| Crystal | Symmetry | Functional | Sizes of the largest moments within atomic spheres (Cr) [μB] |
|---|---|---|---|
| monoclinic CrIn₃Na₃Br₈ | C2/m | HSE06 | 3.60 |